Crystal, Space group, Case, Functional, Calculated electronic band gap [eV]
tetragonal AuPt2Zn3, P4/mmm, at 1.5 GPa, HSE06, 0.00
tetragonal aluminum monoxycarbide (Al2CO), P-4m2, -, WC, 0.92